{"compound": "ZrTiGe", "space_group": "I4/mmm", "method": "DFT-r2SCAN", "volume [Å³/atom]": 18.3}